Task: estimate the PBE result for a two-dimensional crystal of BiCl3 (uniaxial ΔL/L0 = -1.6% along the in-plane direction orthogonal to a shortest lattice vector).
Answer: CBM effective mass 0.79 m_0

Q: What does PBEsol0 give for a two-dimensional crystal of Sc6SSe4Te4?
A: The calculated energy band gap is 1.82 eV.

Q: What does r²SCAN give for Na6VMn2F18 [P-3m1]?
A: The magnetic moment is 0.26 μ_B/atom.

Task: estimate the MACE-MPA-0 (machine-learned potential) result for InAlO3 [R32].
Answer: stiffness matrix element C44 79.94 GPa, VRH Poisson's ratio 0.299, longitudinal wave speed cL in a polycrystal 7.199 km s⁻¹, vt (polycrystal) 3.855 km s⁻¹ and ΘD (elastic) 579.1 K

Q: What does LDA give for Pt5SSe5Te4 [P3m1]?
A: The DOS within ~0.4 eV of EF is 0.328 states/eV per atom.

Task: estimate the GFN1-xTB (tight binding) result for WS2 [P63/mmc] (-1% uniaxial strain along [11-20]).
Answer: softest optical mode frequency at q = 0 (negative if unstable) 22.46 1/cm

Task: estimate the PBE result for GaAlBN3 [C2221].
Answer: calculated smallest direct gap 3.474 eV

Task: estimate the TPSS result for MoV3Se8 [C2/m].
Answer: magnetic moment 0.40 μ_B/atom

Task: estimate the PBE result for ordered Hf0.5Zr0.5C [R-3m] (under biaxial strain of -1.5% in the (0001) plane).
Answer: DOS within ~0.2 eV of EF 0.144 states/eV per atom

Q: What does PW91 give for Sn3SiGe4 [P-43m]?
A: The DOS within ~0.2 eV of EF is 0.023 states/eV per atom.

Task: estimate the PET-MAD-S 1.6 (machine-learned potential) result for CoNi3Si8 [Pmmm] (+1% biaxial strain in the (001) plane).
Answer: mean atomic volume 12.9 Å³ per atom

Q: What does r²SCAN give for Ni2CuSn [Amm2] (at 6 GPa)?
A: The calculated energy band gap is 0.00 eV.